{"formula": "MnCr2O6", "sg": "P-1", "xc": "r2SCAN+U", "density [g/cc]": 4.99, "energy above the convex hull of competing phases [meV atom⁻¹]": 13, "electronic DOS g(EF) [per eV per atom]": 0.17}
{"formula": "HgPd", "sg": "No. 194", "xc": "r²SCAN", "density [g/cc]": 12.38, "energy above the convex hull of competing phases [meV atom⁻¹]": 172, "E_coh per atom [eV atom⁻¹]": 2.33, "electronic DOS g(EF) [per eV per atom]": 0.31, "experimental value": "HgPd (potarite, P4/mmm): density 15.03 g/cm³"}
{"formula": "Fe2KF6", "sg": "No. 123", "xc": "r²SCAN", "density [g/cc]": 3.47, "E_coh per atom [eV atom⁻¹]": 4.41, "electronic DOS g(EF) [per eV per atom]": 0.39}
{"formula": "TiLi4O4", "sg": "No. 63", "xc": "r²SCAN", "density [g/cc]": 2.61, "energy above the convex hull of competing phases [meV atom⁻¹]": -5, "E_coh per atom [eV atom⁻¹]": 5.07}
{"formula": "Cs3CoS3", "sg": "Cmcm", "xc": "PBEsol", "density [g/cc]": 3.61}
{"formula": "U3Bi2LuTe3", "sg": "No. 193", "xc": "r2SCAN+rVV10", "density [g/cc]": 10.89, "energy above the convex hull of competing phases [meV atom⁻¹]": 70, "E_coh per atom [eV atom⁻¹]": 4.74, "electronic DOS g(EF) [per eV per atom]": 0.46}
{"formula": "TiBaO3", "sg": "No. 217", "xc": "r²SCAN", "density [g/cc]": 5.97, "energy above the convex hull of competing phases [meV atom⁻¹]": -37, "E_coh per atom [eV atom⁻¹]": 6.45, "experimental value": "TiBaO3 (phase II): density 6.02 g/cm³ (calculated density, as from X-ray cell)"}
{"formula": "Mg2NF", "sg": "No. 141", "xc": "PBE", "density [g/cc]": 2.99, "energy above the convex hull of competing phases [meV atom⁻¹]": 6, "E_coh per atom [eV atom⁻¹]": 4.14, "experimental value": "density 3.07 g/cm³ (tetragonal, X-ray density, powder X-ray diffraction)"}
{"formula": "RbFe(SeO3)2", "sg": "P63mc", "xc": "r2SCAN+U", "density [g/cc]": 3.77}
{"formula": "As", "sg": "No. 166", "xc": "r²SCAN", "density [g/cc]": 4.37, "E_coh per atom [eV atom⁻¹]": 2.87, "experimental value": "As (grey, trigonal, R-3m): density 5.73 g/cm³ (298 K)"}
{"formula": "Ga3Ni5", "sg": "No. 65", "xc": "r²SCAN", "density [g/cc]": 9.08, "energy above the convex hull of competing phases [meV atom⁻¹]": -3, "E_coh per atom [eV atom⁻¹]": 4.33, "electronic DOS g(EF) [per eV per atom]": 0.48}
{"formula": "gamma-CuBr", "xc": "r2SCAN+rVV10", "density [g/cc]": 5.38, "E_coh per atom [eV atom⁻¹]": 3.11, "experimental value": "density 5.17 g/cm³ (zincblende), cohesive energy 2.9 eV per atom"}
{"formula": "ZrMnN", "sg": "No. 123", "xc": "r2SCAN+rVV10", "density [g/cc]": 6.88, "E_coh per atom [eV atom⁻¹]": 6.05, "electronic DOS g(EF) [per eV per atom]": 0.48}
{"formula": "inverse spinel Mn2NiO4", "sg": "No. 74", "xc": "r2SCAN+U", "density [g/cc]": 5.06, "energy above the convex hull of competing phases [meV atom⁻¹]": 80}
{"formula": "CuLaP", "sg": "No. 194", "xc": "LDA", "density [g/cc]": 6.85, "electronic DOS g(EF) [per eV per atom]": 0.90}
{"formula": "monoclinic double perovskite NiSr2TeO6", "xc": "r2SCAN+U", "density [g/cc]": 6.12, "energy above the convex hull of competing phases [meV atom⁻¹]": -42, "experimental value": "density 6.15 g/cm³ (monoclinic distorted perovskite, X-ray density, X-ray diffraction)"}